Calculated properties

Nb2 Os1 Pt1 Sn2 (I4̄2d) | r²SCAN | in-plane (ab) electron effective mass: 0.31 mₑ | effective electron mass in the c direction: 0.29 mₑ
Ag3 S4 Sb1 (Pmn2₁) | r²SCAN | electron effective mass along a: 0.14 mₑ | electron effective mass m_e* along the b direction: 0.15 mₑ | effective electron mass in the c direction: 0.15 mₑ
KAlTi2O6 (C2/c) | r²SCAN | m_e* (6° from [001]): 3.2 mₑ | m_n* at 6° to the bc-plane normal: 7.5 mₑ | electron effective mass m_e* along the b direction: 14 mₑ
CsZn2ScBr8 (R-3) | r2SCAN+rVV10 | in-plane (ab) electron effective mass: 2.1 mₑ
F1 O1 V1 (Pnma) | r2SCAN+U | electron effective mass along a: 1.1 mₑ | effective electron mass in the c direction: 4.5 mₑ | electron effective mass m_e* along the b direction: 11 mₑ
Rb2LiPdF6 (I4/mmm) | r²SCAN | in-plane (ab) electron effective mass: 35 mₑ | effective electron mass in the c direction: 36 mₑ
Ge1 Pd2 Sn1 Ti2 (Pm) | r²SCAN | electron effective mass m_e* along the b direction: 1.1 mₑ | electron mass 6° off the [101] direction: 1.1 mₑ | electron mass 6° off the [101̄] direction: 1.1 mₑ
Ca5 Sb4 Sr1 (C2/m) | r2SCAN+rVV10 | effective mass m_n* for electrons 8° away from the a axis: 0.43 mₑ | electron effective mass m_e* along the b direction: 0.61 mₑ | electron effective mass at 8° from c*: 1.3 mₑ
CsScP2Se2S5 (C2) | r2SCAN+rVV10 | m_e* (⊥ bc): 0.42 mₑ | electron effective mass m_e* along the b direction: 0.57 mₑ | effective electron mass in the c direction: 5.2 mₑ
Cl6 Mn1 Nb1 (C2/c) | r2SCAN+U+rVV10 | m_n* at 24° to the bc-plane normal: 4.2 mₑ | electron mass 4° off the [101̄] direction: 7.2 mₑ | electron effective mass m_e* along the b direction: 15 mₑ
RbCmTe₄ (P4/nbm) | r2SCAN+rVV10 | in-plane (ab) electron effective mass: 0.54 mₑ | effective electron mass in the c direction: 6.3 mₑ
Ag1 Rb1 Se3 (C2/c) | r2SCAN+rVV10 | electron mass 3° off the [101] direction: 0.21 mₑ | electron effective mass m_e* along the b direction: 0.33 mₑ | electron mass 8° off the [101̄] direction: 0.76 mₑ
Mg6 S5 Se1 (C2/m) | r²SCAN | m_n* at 16° to the bc-plane normal: 0.35 mₑ | electron effective mass m_e* along the b direction: 0.35 mₑ | m_e* (16° from [001]): 0.35 mₑ
Sr2IrO5 (Pnma) | r²SCAN | electron effective mass m_e* along the b direction: 1.8 mₑ | electron effective mass along a: 3.3 mₑ
F8 Mo1 Na1 Pb2 (P2/m) | r2SCAN+U | electron mass 24° off the [101̄] direction: 0.63 mₑ | electron mass 9° off the [101] direction: 1.1 mₑ | electron effective mass m_e* along the b direction: 1.5 mₑ
Ca9Fe2N8 (C2/m) | r²SCAN | electron mass 10° off the [101̄] direction: 2.7 mₑ | electron effective mass at 28° from c*: 5.0 mₑ | electron effective mass m_e* along the b direction: 11 mₑ
NdCuO2 (R-3m) | r²SCAN | in-plane (ab) electron effective mass: 0.62 mₑ | effective electron mass in the c direction: 0.72 mₑ
Ba1 Mn4 O12 Sr3 (P6̄m2) | r2SCAN+U | in-plane (ab) electron effective mass: 3.6 mₑ | effective electron mass in the c direction: 1.9 mₑ
MgAlF₅·2H₂O (Imma) | r²SCAN | electron effective mass along a: 0.53 mₑ | effective electron mass in the c direction: 0.56 mₑ | electron effective mass m_e* along the b direction: 0.58 mₑ
H1 Sc1 Te1 (P6̄m2) | r²SCAN | in-plane (ab) electron effective mass: 0.84 mₑ | effective electron mass in the c direction: 0.38 mₑ
Br8 Cd3 Li2 (C2/m) | r2SCAN+rVV10 | m_e* (11° from [001]): 0.35 mₑ | electron effective mass perpendicular to that direction: 0.32 mₑ
Ga1 In1 Te4 Tl2 (I4̄2m) | r2SCAN+rVV10 | in-plane (ab) electron effective mass: 0.22 mₑ | effective electron mass in the c direction: 0.15 mₑ
C₁₇H₁₅ClO₂S (P1̄) | r2SCAN+rVV10 | effective mass m_n* for electrons 5° away from the a axis: 1.4 mₑ | electron mass 7° off the [011̄] direction: 4.3 mₑ | electron mass 12° off the [11̄1̄] direction: 20 mₑ
Tl2NpO2Cl4 (C2/m) | r2SCAN+rVV10 | electron effective mass m_e* along the b direction: 2.9 mₑ | m_e* (3° from [001]): 39 mₑ